Relaxed structures from a DFT study of an O vacancy near the interface of orthorhombic Hf0.5Zr0.5O2(100) on amorphous Al2O3

They can include metastable forms and reference structures, such as a clean host or a free molecule. Learned potentials proposed many of the starting structures, and made any amorphous part.

A periodic cell (Al54Hf25O180Zr25, charge +2), relaxed in r2SCAN:
284
Lattice="11.3069 0 0 0.0483 11.343 0 0 0 24.4208" pbc="T T T"
O 6.167 1.535 0.078
O 7.074 3.898 0.075
O 3.591 8.158 0.082
O 4.474 10.698 0.074
O 1.379 3.389 0.159
O 4.657 4.437 0.183
O 8.56 5.998 0.243
O 7.377 8.71 0.202
O 8.892 2.085 0.431
O 10.127 10.056 0.44
O 1.858 10.963 0.433
O 11.115 6.3 0.508
Zr 4.104 6.343 1.026
Zr 6.389 11.051 0.993
Zr 1.876 1.633 1.139
Zr 11.008 8.193 1.135
Zr 8.819 4.159 1.22
Hf 5.51 2.994 1.441
Hf 1.077 5.003 1.442
Hf 7.484 7.149 1.535
Hf 3.222 9.68 1.472
Hf 9.852 0.581 1.568
O 3.761 1.76 1.761
O 8.153 10.901 1.95
O 1.471 8.543 1.957
O 10.642 3.96 2.059
O 5.875 6.104 2.236
O 9.443 7.873 2.4
O 0.405 1.092 2.487
O 2.799 5.585 2.513
O 5.062 10.164 2.471
O 7.275 3.357 2.571
O 6.038 1.166 2.699
O 3.817 7.968 2.716
O 1.627 3.339 2.78
O 8.328 5.625 2.835
O 10.508 10.298 2.91
O 0.359 6.327 3.095
O 7.076 8.481 3.121
O 2.611 10.886 3.103
O 9.364 1.756 3.195
O 4.853 3.866 3.213
Zr 4.322 0.601 3.732
Zr 8.779 9.617 3.735
Zr 11.134 2.854 3.798
Zr 2.07 7.392 3.769
Zr 6.547 5.082 3.894
Hf 7.534 1.808 4.09
Hf 3.061 4.05 4.121
Hf 9.864 6.325 4.09
Hf 5.298 8.617 4.095
Hf 0.776 10.861 4.105
O 3.147 1.98 4.615
O 0.915 8.82 4.612
O 7.702 11.088 4.618
O 9.988 4.298 4.662
O 5.425 6.587 4.7
O 0.121 1.244 5.136
O 2.397 5.8 5.12
O 9.199 8.055 5.091
O 4.67 10.361 5.12
O 6.923 3.494 5.207
O 5.782 1.272 5.37
O 1.299 3.519 5.407
O 8.08 5.792 5.404
O 3.536 8.099 5.37
O 10.353 10.33 5.457
O 8.825 1.987 5.83
O 4.341 4.263 5.832
O 11.115 6.528 5.808
O 6.608 8.823 5.802
O 2.069 11.047 5.831
Zr 1.94 1.753 6.413
Zr 8.738 4.052 6.434
Zr 4.211 6.344 6.413
Zr 10.997 8.594 6.412
Zr 6.496 10.876 6.396
Hf 9.97 0.584 6.733
Hf 0.957 5.115 6.728
Hf 7.748 7.391 6.72
Hf 3.25 9.669 6.738
Hf 5.49 2.849 6.758
O 3.782 1.684 7.283
O 10.576 3.96 7.308
O 6.068 6.226 7.261
O 1.536 8.544 7.277
O 8.308 10.79 7.305
O 0.448 1.082 7.75
O 2.728 5.627 7.721
O 7.26 3.383 7.801
O 9.515 7.92 7.763
O 5.045 10.174 7.801
O 6.147 1.13 8.036
O 8.439 5.647 8.014
O 3.901 7.929 7.999
O 10.649 10.173 8.035
O 1.606 3.364 8.054
O 9.396 1.741 8.495
O 4.893 3.954 8.495
O 0.371 6.268 8.452
O 7.161 8.488 8.458
O 2.681 10.781 8.492
Zr 4.384 0.564 9.041
Zr 6.615 5.139 9.038
Zr 2.117 7.367 9.009
Zr 11.106 2.843 9.064
Zr 8.845 9.695 9.078
Hf 0.82 10.815 9.294
Hf 7.598 1.85 9.429
Hf 3.087 4 9.364
Hf 9.882 6.371 9.356
Hf 5.384 8.569 9.396
O 5.379 6.534 9.841
O 3.186 1.955 9.91
O 0.93 8.799 9.901
O 10.063 4.348 10.008
O 7.715 11.167 9.966
O 0.186 1.175 10.332
O 2.436 5.723 10.258
O 6.978 3.568 10.421
O 9.298 8.095 10.415
O 4.749 10.322 10.515
O 8.063 5.869 10.581
O 10.294 10.428 10.62
O 5.737 1.335 10.706
O 1.316 3.468 10.727
O 3.526 8.058 10.655
O 6.781 8.886 11.024
O 8.886 2.024 11.184
O 4.365 4.242 11.222
O 11.128 6.597 11.188
O 2.118 10.902 11.18
Zr 1.911 1.546 11.535
Zr 4.118 6.273 11.639
Zr 11.058 8.749 11.622
Zr 8.658 4.164 11.688
Zr 6.542 10.87 11.694
Hf 0.829 5.053 11.892
Hf 7.878 7.412 11.97
Hf 3.418 9.548 12.075
Hf 10.043 0.63 12.157
Hf 5.404 2.767 12.173
O 5.929 6.809 12.375
O 3.477 2.02 12.711
O 10.49 4.13 12.692
O 8.45 10.698 12.706
O 2.369 5.935 12.756
O 1.526 8.557 12.767
O 0.416 1.653 12.928
O 7.13 3.437 13.025
O 9.664 8.099 13.114
O 11.116 10.354 13.076
O 6.172 0.961 13.201
O 8.376 5.737 13.153
O 5.223 9.825 13.21
O 3.841 7.723 13.401
O 9.476 1.999 13.95
Al 5.626 7.809 13.904
O 7.382 8.27 13.873
O 2.895 10.51 13.86
Al 11.036 2.982 13.982
O 1.401 3.916 13.954
Al 2.146 7.203 14.024
Al 8.688 9.517 14.056
Al 1.23 9.936 14.103
Al 2.917 2.901 14.159
O 4.43 3.81 14.179
Al 7.975 2.768 14.397
O 0.345 6.449 14.506
Al 10.159 7.353 14.706
Al 6.505 0.375 14.805
Al 7.691 5.756 14.772
O 5.942 6.114 14.852
Al 4.264 10.033 14.918
Al 4.492 5.177 15.231
O 1.757 8.499 15.239
O 7.844 10.577 15.27
O 2.275 1.938 15.367
Al 0.99 5.039 15.432
O 2.782 5.853 15.415
O 10.028 9.046 15.377
O 7.091 1.822 15.544
O 8.127 4.17 15.482
O 5.174 8.546 15.51
O 0.767 10.976 15.528
O 10.867 3.917 15.642
O 8.934 6.626 15.771
O 5.175 11.324 15.761
Al 1.978 0.619 16.374
Al 11.022 9.993 16.475
O 3.137 10.282 16.561
Al 9.435 4.055 16.688
Al 2.291 8.765 16.886
O 4.454 4.927 17.005
Al 6.112 8.169 16.981
Al 8.241 10.337 16.96
Al 7.441 2.014 17.231
O 9.215 2.357 17.313
O 1.152 5.409 17.292
Al 2.938 5.792 17.446
O 7.857 8.673 17.361
O 9.871 10.922 17.442
O 6.672 6.491 17.458
Al 4.537 11.134 17.455
O 3.263 1.121 17.643
Al 8.574 6.927 17.649
O 0.745 9.201 17.658
O 7.324 0.311 17.806
O 0.758 1.111 17.789
O 3.116 7.516 17.765
O 6.533 3.242 17.942
Al 5.97 4.871 17.915
O 5.35 9.477 17.878
O 9.065 5.156 18.028
Al 10.336 1.212 18.095
O 10.297 7.332 18.351
Al 0.233 6.024 18.698
Al 2.107 1.576 18.833
O 5.064 0.155 19.157
Al 0.078 8.557 19.197
O 3.11 5.522 19.315
Al 6.958 0.047 19.53
O 1.746 3.111 19.609
O 1.204 7.272 19.615
Al 5.032 9.342 19.588
O 5.88 4.941 19.691
O 10.357 1.954 19.753
O 10.884 4.796 19.817
O 7.963 6.802 19.77
Al 3.087 7.355 19.766
O 4.998 7.578 19.841
O 3.229 9.287 19.801
Al 9.065 5.12 19.984
O 8.795 -0.001 20.113
O 0.502 10.198 20.131
O 2.66 0.715 20.289
O 6.87 1.598 20.346
O 4.453 2.877 20.304
O 8.229 3.622 20.255
Al 3.138 4.067 20.272
Al 6.241 6.489 20.347
Al 0.136 3.222 20.381
O 6.495 9.962 20.43
Al 4.448 1.135 20.482
Al 6.366 3.366 20.457
Al 8.684 1.897 20.622
Al 2.203 10.417 20.634
O 10.213 8.521 20.774
Al 10.15 10.422 20.837
Al 8.761 7.51 21.221
O 9.237 5.903 21.696
O 2.96 7.274 21.762
O 2.508 4.398 21.929
O 4.926 0.317 21.972
O 0.266 2.767 22.08
O 6.339 6.261 22.076
O 7.79 8.604 22.151
Al 6.246 10.339 22.16
O 6.326 3.483 22.263
O 2.762 10.194 22.296
O 8.796 1.989 22.371
O 0.358 6.393 22.392
Al 11.215 8.083 22.41
O 5.243 8.907 22.54
O 10.259 10.502 22.523
Al 2.04 6.013 22.636
Al 3.507 8.616 22.806
Al 1.821 3.053 22.916
Al 3.598 0.162 23.191
Al 6.497 7.78 23.151
O 2.743 1.651 23.328
Al 10.207 2.419 23.412
Al 6.051 4.922 23.406
Al 9.991 5.899 23.428
O 9.797 7.911 23.432
O 7.418 10.848 23.386
Al 7.369 2.413 23.457
O 0.877 8.949 23.543
Al 8.759 9.525 23.577
O 9.997 4.133 23.801
Al 0.28 10.647 23.846
O 11.155 1.077 24.237
O 2.368 5.839 24.35
O 5.912 6.632 24.35

A periodic cell (Al54Hf25O180Zr25, charge +2), relaxed in r2SCAN:
284
Lattice="11.3069 0 0 0.0483 11.343 0 0 0 24.4208" pbc="T T T"
O 7.148 3.954 0.035
O 6.23 1.582 0.08
O 3.655 8.172 0.11
O 7.581 8.659 0.1
O 4.553 10.714 0.092
O 1.457 3.396 0.15
O 4.725 4.457 0.168
O 8.666 6.102 0.154
O 8.964 2.146 0.438
O 10.154 10.047 0.389
O 11.173 6.446 0.468
O 1.92 10.998 0.454
Zr 4.18 6.365 1.04
Zr 6.452 11.114 0.991
Zr 1.928 1.648 1.155
Zr 8.888 4.244 1.163
Zr 11.137 8.284 1.256
Hf 5.564 3.039 1.443
Hf 1.11 5.059 1.407
Hf 7.578 7.197 1.512
Hf 3.303 9.718 1.486
Hf 9.901 0.605 1.564
O 3.819 1.802 1.757
O 10.691 4.013 2.039
O 8.208 10.924 1.955
O 1.582 8.616 2.06
O 5.953 6.141 2.217
O 9.474 7.912 2.418
O 0.451 1.117 2.499
O 2.822 5.631 2.508
O 5.124 10.211 2.484
O 7.334 3.401 2.551
O 6.093 1.207 2.694
O 3.897 7.991 2.729
O 1.66 3.385 2.77
O 8.398 5.66 2.789
O 10.589 10.281 2.868
O 0.392 6.422 3.053
O 7.119 8.523 3.099
O 2.67 10.94 3.108
O 9.413 1.767 3.191
O 4.893 3.92 3.2
Zr 4.377 0.634 3.74
Zr 8.829 9.648 3.73
Zr 11.175 2.886 3.79
Zr 2.144 7.424 3.792
Zr 6.609 5.119 3.872
Hf 7.582 1.84 4.084
Hf 3.096 4.076 4.115
Hf 9.908 6.364 4.081
Hf 5.357 8.643 4.103
Hf 0.832 10.885 4.11
O 3.188 2.012 4.614
O 10.026 4.331 4.646
O 0.963 8.847 4.639
O 7.735 11.114 4.617
O 5.461 6.604 4.695
O 0.16 1.269 5.129
O 2.428 5.817 5.12
O 9.233 8.084 5.094
O 4.705 10.384 5.127
O 6.953 3.524 5.191
O 5.82 1.299 5.367
O 1.328 3.543 5.402
O 8.116 5.823 5.381
O 3.576 8.119 5.383
O 10.383 10.358 5.436
O 8.861 2.015 5.822
O 4.363 4.281 5.835
O 11.152 6.554 5.8
O 6.647 8.845 5.805
O 2.106 11.071 5.836
Zr 1.963 1.779 6.416
Zr 8.759 4.077 6.425
Zr 4.24 6.356 6.418
Zr 11.022 8.62 6.413
Zr 6.52 10.899 6.401
Hf 9.993 0.603 6.731
Hf 0.978 5.133 6.731
Hf 7.777 7.409 6.724
Hf 5.509 2.867 6.755
Hf 3.276 9.686 6.753
O 3.802 1.699 7.292
O 10.596 3.974 7.299
O 6.094 6.243 7.256
O 1.553 8.57 7.294
O 8.33 10.809 7.309
O 0.468 1.097 7.742
O 2.745 5.647 7.72
O 7.277 3.401 7.783
O 9.535 7.938 7.768
O 5.066 10.19 7.811
O 6.161 1.144 8.038
O 8.46 5.662 8.002
O 3.915 7.945 8.012
O 10.662 10.19 8.037
O 1.622 3.378 8.054
O 9.408 1.753 8.49
O 4.903 3.967 8.492
O 0.382 6.28 8.453
O 7.172 8.496 8.467
O 2.697 10.791 8.509
Zr 6.627 5.153 9.032
Zr 2.13 7.378 9.02
Zr 4.398 0.574 9.056
Zr 11.116 2.854 9.061
Zr 8.852 9.705 9.088
Hf 0.833 10.809 9.303
Hf 7.613 1.849 9.427
Hf 3.102 4.003 9.371
Hf 9.892 6.381 9.362
Hf 5.393 8.576 9.418
O 5.374 6.535 9.84
O 3.188 1.956 9.931
O 0.932 8.799 9.92
O 10.063 4.354 10.002
O 7.716 11.167 9.976
O 0.189 1.176 10.318
O 2.434 5.725 10.259
O 6.987 3.572 10.393
O 9.299 8.103 10.428
O 4.742 10.327 10.537
O 8.06 5.878 10.569
O 10.303 10.429 10.637
O 5.741 1.336 10.717
O 1.307 3.468 10.729
O 3.523 8.063 10.685
O 6.782 8.895 11.032
O 8.883 2.016 11.183
O 4.354 4.239 11.215
O 11.121 6.599 11.194
O 2.105 10.898 11.213
Zr 1.879 1.544 11.541
Zr 11.057 8.747 11.649
Zr 8.629 4.159 11.681
Zr 4.102 6.275 11.653
Zr 6.525 10.871 11.715
Hf 0.808 5.048 11.894
Hf 7.876 7.415 11.975
Hf 3.405 9.545 12.128
Hf 10.01 0.605 12.168
Hf 5.363 2.76 12.182
O 5.907 6.84 12.365
O 3.444 1.986 12.732
O 10.458 4.118 12.671
O 8.441 10.681 12.71
O 2.351 5.921 12.761
O 1.503 8.533 12.812
O 0.375 1.631 12.949
O 7.095 3.417 13.003
O 8.342 5.72 13.132
O 9.67 8.086 13.146
O 11.098 10.344 13.122
O 6.136 0.956 13.233
O 5.208 9.825 13.24
O 3.814 7.718 13.455
O 9.399 1.977 13.95
O 1.36 3.869 13.931
Al 5.621 7.819 13.916
O 7.382 8.26 13.863
O 2.86 10.453 13.925
Al 10.948 2.968 13.958
Al 2.911 2.922 14.145
O 4.427 3.826 14.1
Al 2.109 7.167 14.061
Al 8.663 9.514 14.074
Al 1.192 9.897 14.169
Al 7.873 2.711 14.399
O 0.31 6.377 14.508
Al 10.157 7.343 14.746
Al 7.671 5.744 14.756
O 5.932 6.111 14.818
Al 6.357 0.348 14.854
Al 4.197 9.966 15.034
Al 4.498 5.171 15.185
O 1.583 8.428 15.313
O 7.751 10.575 15.259
Al 0.959 4.95 15.406
O 2.78 5.809 15.387
O 9.989 9.048 15.429
O 2.395 2.068 15.487
O 8.028 4.139 15.462
O 5.23 8.533 15.528
O 6.951 1.815 15.579
O 10.784 3.87 15.613
O 0.75 10.962 15.604
O 8.915 6.581 15.768
O 5.045 11.336 15.861
Al 1.728 0.837 16.395
O 3.171 10.001 16.572
Al 10.992 9.972 16.563
Al 9.34 4.016 16.655
O 4.491 4.84 16.94
Al 8.195 10.293 16.923
Al 6.095 8.162 17.029
Al 2.198 8.643 16.965
O 1.207 5.178 17.233
Al 7.284 1.974 17.27
O 9.03 2.349 17.304
Al 2.961 5.644 17.412
O 7.85 8.637 17.357
O 9.794 10.938 17.424
O 6.635 6.471 17.451
Al 4.309 10.997 17.544
O 0.489 1.365 17.636
Al 8.538 6.873 17.674
O 3.108 7.368 17.743
O 2.849 0.783 17.809
O 0.684 9.204 17.827
O 7.275 0.249 17.86
Al 5.961 4.858 17.924
O 5.363 9.487 17.921
O 8.936 5.062 18.018
Al 10.138 1.252 18.102
O 6.427 3.176 18.106
O 10.35 7.081 18.229
Al 0.287 5.823 18.594
Al 1.64 1.21 18.979
Al 11.292 8.274 19.226
O 3.16 5.337 19.277
O 4.612 11.323 19.354
O 1.233 7.024 19.487
Al 4.973 9.413 19.618
Al 7.445 11.252 19.575
O 10.346 2.089 19.709
O 5.895 5.005 19.695
O 8.017 6.835 19.715
Al 3.115 7.24 19.701
O 3.159 9.148 19.741
O 1.816 2.777 19.801
O 10.912 4.704 19.761
Al 9.088 5.139 19.938
O 5.028 7.608 19.864
O 9.05 0.147 20.109
O 9.813 8.923 20.07
O 1.016 11.341 20.124
Al 3.194 3.878 20.247
O 6.877 1.485 20.299
O 4.576 2.788 20.32
O 8.223 3.633 20.262
Al 6.325 6.553 20.331
Al 0.185 3.201 20.426
Al 6.409 3.44 20.391
O 6.524 10.049 20.372
Al 5.08 1.133 20.53
Al 8.775 1.973 20.651
Al 2.081 10.044 20.738
Al 10.521 10.481 20.742
O 0.68 9.02 20.955
Al 8.937 7.699 21.144
O 9.352 5.979 21.55
O 3.027 7.239 21.787
O 2.596 4.315 21.905
O 7.773 8.71 22.041
O 5.112 0.29 22.052
O 0.282 2.766 22.122
O 6.451 6.253 22.059
O 6.365 3.471 22.226
Al 6.426 10.241 22.16
O 2.907 10.159 22.29
O 8.834 2.037 22.386
O 0.502 6.329 22.402
Al 0.312 8.075 22.438
O 10.422 10.618 22.451
Al 2.175 5.918 22.626
O 5.348 8.877 22.554
Al 3.648 8.566 22.822
Al 1.869 3.008 22.908
O 9.905 8.002 22.862
Al 6.638 7.75 23.126
Al 3.724 0.154 23.166
O 2.798 1.604 23.257
Al 10.089 5.964 23.295
Al 7.41 2.456 23.446
Al 10.257 2.454 23.439
Al 6.099 4.943 23.371
O 7.534 10.874 23.4
Al 8.9 9.572 23.456
O 10.075 4.201 23.771
O 0.915 8.934 23.8
Al 0.333 10.677 23.858
O 11.203 1.105 24.28
O 5.96 6.657 24.328
O 2.452 5.83 24.35

A periodic cell (Al54Hf25O180Zr25, charge +1, net moment 1 μB), relaxed in r2SCAN:
284
Lattice="11.3069 0 0 0.0483 11.343 0 0 0 24.4208" pbc="T T T"
O 4.717 10.598 0.042
O 3.609 8.18 0.072
O 7.423 8.599 0.114
O 6.28 1.599 0.179
O 1.576 3.269 0.169
O 8.704 6.136 0.206
O 2.367 0.018 0.277
O 4.707 4.409 0.257
O 9.923 10.083 0.302
O 8.982 2.192 0.401
O 11.24 6.558 0.512
Zr 6.457 11.11 1.046
Zr 4.167 6.388 1.055
Zr 8.908 4.292 1.179
Zr 11.11 8.452 1.182
Zr 2.023 1.678 1.375
Hf 1.103 5.074 1.403
Hf 9.879 0.625 1.526
Hf 5.605 3.065 1.521
Hf 3.367 9.768 1.45
Hf 7.61 7.227 1.558
O 3.921 1.868 1.878
O 10.713 4.021 2.038
O 1.58 8.724 1.972
O 8.227 10.952 2.01
O 5.988 6.175 2.205
O 9.505 7.949 2.399
O 0.407 1.131 2.455
O 2.821 5.631 2.497
O 5.104 10.24 2.523
O 7.373 3.44 2.558
O 3.899 8.01 2.694
O 6.134 1.222 2.761
O 1.663 3.401 2.816
O 8.43 5.684 2.818
O 10.627 10.275 2.77
O 2.646 11.071 3.005
O 0.434 6.385 3.083
O 7.138 8.569 3.114
O 9.417 1.785 3.164
O 4.929 3.982 3.25
Zr 8.863 9.688 3.737
Zr 4.416 0.668 3.794
Zr 11.16 2.913 3.82
Zr 2.145 7.441 3.768
Zr 6.635 5.155 3.902
Hf 7.612 1.859 4.116
Hf 3.116 4.111 4.148
Hf 9.944 6.394 4.095
Hf 5.366 8.659 4.126
Hf 0.842 10.898 4.087
O 3.213 2.048 4.628
O 10.041 4.362 4.65
O 0.965 8.864 4.59
O 7.766 11.137 4.643
O 5.467 6.631 4.686
O 0.189 1.283 5.096
O 2.445 5.856 5.108
O 9.249 8.112 5.086
O 4.716 10.403 5.14
O 6.97 3.549 5.194
O 5.84 1.319 5.386
O 1.344 3.565 5.421
O 8.138 5.852 5.393
O 3.581 8.148 5.358
O 10.4 10.387 5.379
O 8.912 2.053 5.804
O 11.168 6.582 5.804
O 6.65 8.858 5.803
O 2.128 11.081 5.782
O 4.367 4.309 5.856
Zr 1.984 1.795 6.432
Zr 4.24 6.388 6.431
Zr 11.024 8.646 6.415
Zr 6.535 10.92 6.435
Zr 8.765 4.109 6.451
Hf 10.009 0.62 6.729
Hf 0.984 5.153 6.747
Hf 7.781 7.435 6.742
Hf 5.509 2.884 6.781
Hf 3.279 9.707 6.763
O 6.102 6.26 7.244
O 3.815 1.716 7.296
O 10.605 4.005 7.3
O 1.56 8.574 7.261
O 8.364 10.822 7.285
O 0.476 1.117 7.715
O 2.748 5.676 7.704
O 7.282 3.425 7.769
O 9.55 7.956 7.76
O 5.077 10.2 7.816
O 6.198 1.154 8.022
O 8.466 5.684 8.011
O 3.918 7.965 7.995
O 10.684 10.209 8.002
O 1.633 3.396 8.065
O 9.416 1.788 8.461
O 4.91 3.982 8.506
O 0.384 6.29 8.453
O 7.169 8.526 8.455
O 2.683 10.803 8.477
Zr 6.634 5.173 9.041
Zr 2.132 7.38 9.018
Zr 4.436 0.56 9.091
Zr 11.124 2.87 9.071
Zr 8.866 9.732 9.092
Hf 0.845 10.813 9.305
Hf 7.63 1.862 9.431
Hf 3.118 3.971 9.408
Hf 9.899 6.403 9.378
Hf 5.389 8.59 9.429
O 5.368 6.546 9.828
O 0.905 8.792 9.891
O 3.18 1.946 9.954
O 10.085 4.379 10.018
O 7.752 11.193 9.952
O 2.437 5.715 10.242
O 0.19 1.192 10.281
O 7.045 3.606 10.354
O 9.284 8.121 10.423
O 8.068 5.901 10.572
O 4.642 10.313 10.564
O 10.301 10.447 10.627
O 5.729 1.405 10.715
O 1.301 3.47 10.741
O 3.491 8.052 10.66
O 6.767 8.908 11.015
O 8.901 2.042 11.174
O 4.352 4.233 11.244
O 11.117 6.608 11.188
O 2.041 10.879 11.206
Zr 1.858 1.532 11.542
Zr 4.074 6.276 11.642
Zr 11.043 8.763 11.643
Zr 8.622 4.166 11.681
Zr 6.477 10.88 11.675
Hf 0.776 5.042 11.897
Hf 7.857 7.428 11.976
Hf 3.374 9.537 12.122
Hf 9.972 0.597 12.185
Hf 5.304 2.719 12.251
O 5.886 6.861 12.342
O 10.45 4.122 12.703
O 8.425 10.697 12.746
O 3.399 1.945 12.775
O 2.325 5.897 12.758
O 1.467 8.521 12.812
O 0.344 1.63 12.935
O 7.071 3.417 12.999
O 8.314 5.718 13.133
O 9.631 8.088 13.108
O 11.084 10.349 13.102
O 6.062 0.958 13.234
O 5.16 9.791 13.271
O 3.779 7.689 13.401
Al 5.573 7.855 13.872
O 7.346 8.258 13.881
O 2.814 10.463 13.911
O 9.386 1.982 13.953
Al 10.952 2.947 13.98
O 1.356 3.839 13.987
Al 2.08 7.173 14.048
Al 8.62 9.522 14.104
Al 2.851 2.814 14.232
O 4.362 3.751 14.176
Al 1.148 9.911 14.182
Al 7.873 2.733 14.389
O 0.287 6.39 14.478
Al 10.132 7.351 14.699
Al 6.353 0.34 14.831
Al 7.642 5.734 14.757
O 5.891 6.084 14.784
Al 4.15 9.992 15.005
Al 4.428 5.178 15.141
O 1.617 8.449 15.307
O 7.698 10.554 15.3
Al 0.918 4.971 15.401
O 2.737 5.848 15.367
O 9.988 9.038 15.37
O 6.953 1.817 15.545
O 2.281 1.907 15.517
O 8.029 4.133 15.499
O 5.11 8.502 15.498
O 10.777 3.861 15.624
O 0.692 10.947 15.609
O 8.894 6.603 15.725
O 5.039 11.314 15.828
Al 1.804 0.641 16.534
Al 10.886 10.011 16.555
O 3.052 10.195 16.609
Al 9.366 3.949 16.693
O 4.418 4.9 16.908
Al 6.096 8.135 16.92
Al 2.122 8.752 16.973
Al 8.059 10.348 17.012
Al 7.328 1.982 17.221
O 1.143 5.289 17.212
O 6.673 6.469 17.346
O 7.808 8.643 17.333
O 9.063 2.301 17.382
Al 2.898 5.757 17.365
O 9.673 10.933 17.383
Al 4.392 11.052 17.536
Al 8.567 6.895 17.591
O 3.038 7.473 17.723
O 7.028 0.315 17.821
Al 5.925 4.925 17.782
O 0.613 9.287 17.83
O 5.306 9.389 17.833
O 3.084 0.956 17.871
O 0.548 1.072 17.884
O 6.409 3.215 18.018
O 9 5.091 17.984
O 10.292 7.218 18.202
Al 10.112 1.121 18.362
Al 0.199 5.948 18.561
Al 1.88 1.356 19.066
O 3.104 5.487 19.235
Al 11.224 8.444 19.294
O 4.899 11.114 19.381
Al 6.531 0.228 19.532
O 5.777 5.03 19.53
O 1.132 7.123 19.493
Al 4.787 9.306 19.481
O 8.987 0.41 19.717
O 1.788 3.041 19.659
Al 2.969 7.288 19.697
O 3.051 9.156 19.727
O 10.314 2.293 19.776
O 10.893 4.845 19.78
O 7.972 6.723 19.762
Al 6.314 3.373 19.911
Al 9.069 5.149 19.926
O 5.025 7.62 19.875
O 9.616 8.803 20.113
O 8.07 3.763 20.24
Al 3.148 4.046 20.191
O 6.839 1.716 20.325
Al 6.265 6.481 20.314
O 4.506 2.941 20.357
Al 0.206 3.33 20.412
O 1.682 0.419 20.464
Al 8.676 2.088 20.567
Al 8.959 10.326 20.7
O 7.125 10.362 20.674
Al 2.082 10.153 20.8
O 0.644 9.146 20.92
Al 8.9 7.52 21.186
O 9.362 5.884 21.628
O 3.03 7.262 21.757
Al 4.822 2.103 21.887
O 2.604 4.421 21.89
O 6.326 6.107 22.03
O 0.357 2.873 22.125
O 7.76 8.482 22.082
O 5.072 0.394 22.157
O 8.818 2.151 22.341
O 2.96 10.107 22.33
Al 6.271 10.42 22.265
O 9.738 10.511 22.253
O 6.068 3.234 22.433
O 0.522 6.46 22.426
Al 0.277 8.204 22.372
O 5.361 8.886 22.432
Al 2.169 5.988 22.625
O 3.266 1.889 22.833
Al 3.684 8.566 22.779
Al 1.952 3.062 22.884
O 9.914 7.961 22.958
Al 6.531 7.671 23.073
Al 3.584 0.123 23.297
Al 10.141 6.037 23.342
Al 10.287 2.543 23.361
Al 5.997 4.886 23.41
Al 11.024 10.728 23.438
Al 7.477 2.435 23.542
Al 8.679 9.437 23.47
O 7.423 10.827 23.519
O 0.748 9.289 23.676
O 10.202 4.267 23.841
O 11.092 1.018 24.076
O 2.453 5.798 24.342
O 5.848 6.594 24.266
O 7.212 4.01 24.4
